monoclinic HfO2 (P21/c), Ti on Hf's site next to a vacancy of O, charge -2, spin 1, on the O site with 4 Hf at a mean 2.20 Å, about C1 symmetry, nucleus: Hf with 7 O at 2.08 to 2.27 Å, 3.39 Å from the atom with the most spin by hybrid DFT (HSE06) (remark: hardly checked against measurements for such a metal; the isotropic part lacks core polarization) => hafnium-177 hyperfine interaction tensor eigenvalue closest to zero 4.62 MHz, principal component of A(¹⁷⁷Hf) with the second-largest magnitude 4.89 MHz, ¹⁷⁷Hf principal hyperfine coupling constant (largest in magnitude) 5.07 MHz